Calculated properties

Formula, Symmetry, System, Functional, Work function [eV]
(110) orthorhombic Cu₂NiIn surface, Cmcm, spin-paired calculation, r2SCAN, 4.47
(010) orthorhombic ZrCuSi surface, Pnma, -, r2SCAN, 4.17
TiTa3S6, P6322, (0001) surface, r2SCAN+rVV10, 3.89
(001) tetragonal Li₂PtAl₂ surface, I4/mmm, -, r2SCAN, 2.84
(113) tetragonal Ni₅AlP surface, P4/mmm, spin-paired calculation, LDA, 5.18
(11-1) monoclinic Pt₃Ga₂Si₄ surface, C2/m, -, r2SCAN, 4.87
Ti10Hg7N6, P-6m2, (0001) surface, r2SCAN, 4.50
LaAcB4C2, R-3m, (0001) surface, r2SCAN, 2.44
In4PbBi3, I4/mcm, (110) surface, r2SCAN+rVV10, 4.17
(121) tetragonal SnGe₄ surface, I4₁/a, -, r2SCAN+rVV10, 4.86
Mo3Zn2N, P4132, (310) surface, r2SCAN, 4.46
(0001) rhombohedral NaSc₂Ta₂N₅ surface, R-3m, -, r2SCAN+rVV10, 2.76
(0001) hexagonal KSc₂Hf₄B₁₀O₂ surface, P-6m2, -, r2SCAN, 2.58
(110) orthorhombic ScNiAl surface, Cmcm, spin-paired calculation, r2SCAN, 3.54
Pd3Ga, P63/mmc, (30-31) surface, r2SCAN, 4.78
(102) tetragonal Zr₂CO surface, I4₁/amd, -, r2SCAN, 2.52